{"compound": "RuB2", "space_group": "Pmmn", "system": "+2.4% biaxial strain in the (001) plane, other dimensions held", "method": "DFT-PBEsol", "lowest optical phonon at the zone centre (negative if imaginary) [cm⁻¹]": 128.8}